- m-zirconium(IV) oxide, chlorine–oxygen complex (Cl_O–O_i), charge -2, spin 1/2, on the O site with 3 Zr at a mean 2.09 Å, about C1 symmetry, nucleus: Zr with 7 O at 2.06 to 2.28 Å, 3.15 Å from the atom with the most spin: PBEsol on HSE06 geometries (remark: not checked against measurements) e²qQ/h (⁹¹Zr) -12.0 MHz